| Formula | Space group | Case | Method | Result |
|---|---|---|---|---|
| ordered RuGe0.5Si0.5 | P21, monoclinic | - | r²SCAN | unit cell dimension a 4.776 angstrom; b lattice parameter 4.785 angstrom; lattice parameter c 4.794 angstrom; theoretical density 9.181 g cm⁻³; mean nearest-neighbor separation 2.413 angstrom; interaxial angle β in the conventional cell 90.99 degrees |
| CoAg | P-6m2 | Zn substituting for Ag (next to 9 Ag and 3 Co), 1 in 27 | GGA-PBEsol | unit cell dimension a 2.686 angstrom; lattice parameter c 13.07 angstrom; doped-site bond distance d_avg, averaged over the 12 nearest neighbours 2.725 angstrom; relative change in volume per atom -0.491 % |
| VLiRb2F6 | Fm-3m, cubic | cobalt at the vanadium position, 1/4 substitution | r²SCAN | unit cell dimension a 8.179 angstrom; doped-site bond distance d_avg, averaged over the 6 nearest neighbours 2.023 angstrom; relative change in volume per atom 0.099 % |
| Cs2GeF6 | Fm-3m | Sn substituting for Ge, 1 in 4 | r²SCAN | unit cell dimension a 9.009 angstrom; doped-site bond distance d_avg, averaged over the 6 nearest neighbours 1.982 angstrom; relative change in volume per atom 1.392 % |